Computed values

compound	space group	system	method	remark	result
Ag2S	#12	on the lattice of In2S	DFT-r2SCAN	-	electronic density of states near the Fermi level (within about 0.2 eV) 0.141 states/eV per atom
W3Ta2C2N3	#38	-4.5% biaxial strain in the (010) plane	LDA (VWN)	doubtful: the k-mesh, or the interpolation on it, may be too coarse	electronic density of states near the Fermi level (within about 0.2 eV) 0.186 states/eV per atom
IrFeYSi2	#119	-2% biaxial strain in the (001) plane	DFT-HSE06	-	electronic density of states near the Fermi level (within about 0.2 eV) 0.294 states/eV per atom; strain energy 14.51 meV per atom; average of the two in-plane principal stresses (tension taken as positive) -7.631 GPa
Ga2Al2CoFe2	#69	-4.5% biaxial strain in the (001) plane, other dimensions held	AM05	-	electronic density of states near the Fermi level (within about 0.2 eV) 0.427 states/eV per atom